[PET-OMat-S (machine-learned potential)] CaMgGe₂Si₂ (R3m, rhombohedral) (remark: without LO-TO splitting): highest zone-center phonon frequency = 398 cm-1
[PBE] Si3GeSn2 (P3m1) (remark: without LO-TO splitting): highest zone-center phonon frequency = 441 cm-1
[SevenNet-0+D3(BJ) (machine-learned potential)] ordered Sc₀.₈In₀.₂N (Immm, orthorhombic) (remark: without LO-TO splitting): highest zone-center phonon frequency = 604 cm-1
[PET-OMat-S (machine-learned potential)] ordered Ta₀.₅Nb₀.₅N (Cmc2₁, orthorhombic) (remark: without LO-TO splitting): highest zone-center phonon frequency = 587 cm-1
[PET-OMat-S (machine-learned potential)] ordered NiGe₀.₅Si₀.₅ (P2₁/m, monoclinic) (remark: without LO-TO splitting): highest zone-center phonon frequency = 374 cm-1
[MACE-MPA-0+D3(BJ) (machine-learned potential)] ordered Sn₀.₅Si₀.₅O₂ (C222₁, orthorhombic) (remark: without LO-TO splitting): highest zone-center phonon frequency = 979 cm-1
[PBE] InTiF₄ (P-43m, cubic) (remark: without LO-TO splitting): highest zone-center phonon frequency = 525 cm-1
[MACE-MPA-0 (machine-learned potential)] HfTiN (Cmmm, orthorhombic) (remark: without LO-TO splitting): highest zone-center phonon frequency = 568 cm-1